Simulation summary

[r2SCAN+D4] CuGa₂LiSe₄ (I4̄, No. 82): mean electronic relative permittivity = 7.112, long-wavelength refractive index (mean over directions) = 2.667
[GGA-PBEsol] Ag₃FS (R3, No. 146) (remark: doubtful): mean electronic relative permittivity = 8.211, long-wavelength refractive index (mean over directions) = 2.865
[PBEsol+U] Mg₃Se₂Te (Imm2, No. 44): mean electronic relative permittivity = 5.094, long-wavelength refractive index (mean over directions) = 2.257
[GGA-PBEsol] AgAlSSe (Cc, No. 9): mean electronic relative permittivity = 6.747, long-wavelength refractive index (mean over directions) = 2.598
[AK13] Rb4Pt2S2TeSe (Cm): mean electronic relative permittivity = 4.739, long-wavelength refractive index (mean over directions) = 2.177
[r2SCAN+D4] KRbSe₄SrZn₂ (Cm, No. 8): mean electronic relative permittivity = 4.447, long-wavelength refractive index (mean over directions) = 2.109
[GGA-PBEsol] CsRbAuSb (P21/m) (remark: doubtful): mean electronic relative permittivity = 7.501, long-wavelength refractive index (mean over directions) = 2.739
[GGA-PBEsol] HgKLiTe (F4̄3m, No. 216) (remark: doubtful): mean electronic relative permittivity = 9.638, long-wavelength refractive index (mean over directions) = 3.104
[GGA-PBEsol] Mg4STeSe2 (Amm2): mean electronic relative permittivity = 4.910, long-wavelength refractive index (mean over directions) = 2.216
[r2SCAN+D3(BJ)] NaSSeY (Cmmm, No. 65): mean electronic relative permittivity = 5.615, long-wavelength refractive index (mean over directions) = 2.370
[r2SCAN+D3(BJ)-ATM] BaCaLaNbO₆ (Cm, No. 8): mean electronic relative permittivity = 4.432, long-wavelength refractive index (mean over directions) = 2.105
[GGA-PBEsol] Rb4HFBr2 (P2/m): mean electronic relative permittivity = 2.626, long-wavelength refractive index (mean over directions) = 1.620
[GGA-PBEsol] Cu₂S₂Se₂SiZn (C2, No. 5) (remark: doubtful): mean electronic relative permittivity = 8.893, long-wavelength refractive index (mean over directions) = 2.982
[GGA-PBEsol] AsB₂P (P4̄m2, No. 115), superlattice with 3/3 periodicity (remark: doubtful): mean electronic relative permittivity = 9.606, long-wavelength refractive index (mean over directions) = 3.099
[GGA-PBEsol] Sr3PbS4 (Pm-3m): mean electronic relative permittivity = 7.748, long-wavelength refractive index (mean over directions) = 2.784, birefringence (extraordinary less ordinary index) = 0.000
[GGA-PBEsol] ordered AlP₀.₂As₀.₂Sb₀.₆ (Imm2, No. 44), at p = 3 GPa (remark: doubtful): mean electronic relative permittivity = 10.76, long-wavelength refractive index (mean over directions) = 3.280
[GGA-PBEsol] ordered In₀.₅Ga₁.₅S₂Te (P1, No. 1): mean electronic relative permittivity = 7.547, long-wavelength refractive index (mean over directions) = 2.747
[GGA-PBEsol] ordered ZnS₀.₄Te₀.₆ (Imm2, No. 44) (remark: doubtful): mean electronic relative permittivity = 8.154, mean lattice thermal conductivity at 300 K = 8.085 W/(m K), mean lattice thermal conductivity at 300 K with a single isotope of each element = 8.320 W/(m K), long-wavelength refractive index (mean over directions) = 2.856
[r²SCAN] MgGa2Se4 (I-4): mean electronic relative permittivity = 5.830, long-wavelength refractive index (mean over directions) = 2.414
[r2SCAN+D3(BJ)] HI₂K (P6₃/mmc, No. 194): mean electronic relative permittivity = 2.721, long-wavelength refractive index (mean over directions) = 1.649, birefringence (extraordinary less ordinary index) = 0.386
[r²SCAN] ordered Sn₀.₇₅Si₀.₂₅O₂ (C2, No. 5): mean electronic relative permittivity = 2.485, long-wavelength refractive index (mean over directions) = 1.576
[EV93] Al5N2P2As (Imm2): mean electronic relative permittivity = 7.578, long-wavelength refractive index (mean over directions) = 2.753
[AM05] ClI₂Li₃ (Imm2, No. 44): mean electronic relative permittivity = 3.032, long-wavelength refractive index (mean over directions) = 1.741
[HLE16] ordered Sr₀.₅Ca₀.₅BiO₃ (R3, No. 146): mean electronic relative permittivity = 4.240, long-wavelength refractive index (mean over directions) = 2.059, birefringence (extraordinary less ordinary index) = 0.028
[AM05] tI16-B₂CO, at p = 5 GPa: mean electronic relative permittivity = 5.106, long-wavelength refractive index (mean over directions) = 2.260, birefringence (extraordinary less ordinary index) = 0.016
[EV93] HgBr3 (C2): mean electronic relative permittivity = 4.022, long-wavelength refractive index (mean over directions) = 2.005
[AK13] GaKSi (P6̄m2, No. 187) (remark: doubtful): mean electronic relative permittivity = 10.97, long-wavelength refractive index (mean over directions) = 3.312
[r2SCAN+D3(BJ)] AuBiO₆Sr₂ (C2/m, No. 12): mean electronic relative permittivity = 4.952, long-wavelength refractive index (mean over directions) = 2.225
[GGA-PBEsol] AgBS₂ (Cc, No. 9), at p = 4 GPa (remark: doubtful): mean electronic relative permittivity = 8.327, long-wavelength refractive index (mean over directions) = 2.886
[GGA-PBEsol] HfInIrMg (F4̄3m, No. 216) (remark: doubtful): mean electronic relative permittivity = 19.16, long-wavelength refractive index (mean over directions) = 4.378
[PBEsol+D4] RbNaTeI6 (P312): mean electronic relative permittivity = 4.671, long-wavelength refractive index (mean over directions) = 2.161, birefringence (extraordinary less ordinary index) = -0.050
[EV93] Ag₂MgSe₄Si (I4̄, No. 82), using the MgAg₂SiS₄ cell parameters: mean electronic relative permittivity = 6.435, long-wavelength refractive index (mean over directions) = 2.537, birefringence (extraordinary less ordinary index) = -0.094